Formula & Case & Theory & Remark & Bond length d(Cl-Ta) [angstrom] & Interatomic distance of the Cl-Pt bond (adsorbate to substrate) [angstrom] & Height h above the top non-H atom of the adsorbate-free slab [angstrom] \\
\hline
adsorbate-free Pt(111) & Cl atom (in Cl4Ta; bonded to Ta, and to Pt of the surface; one of 2 alike) of the adsorbed product of the step TaCl5 → TaCl4* + Cl*, 0.94 nm⁻² coverage & r2SCAN+rVV10 & the program warned about the relaxation's electronic state; the product may have lower forms & 2.54 & 2.39 & 2.5 \\